At the PBEsol level, a H_i center in Ge (charge state -1) (remark: from a small supercell, whose images affect the defect strongly; the host's gap nearly or wholly closes in this functional; sensitive to a small gap between the defect's levels) shows a radial force constant of the shortest H–Ge pair of 4.0 eV/Å², a H–Ge stretching force constant for the 2nd to 4th nearest Ge atoms of -0.4 eV/Å², a k_stretch(H–Ge) for the 5th–7th nearest Ge of 0.7 eV/Å² and a k_stretch(H–Ge) for the 8th–10th nearest Ge of 0.1 eV/Å².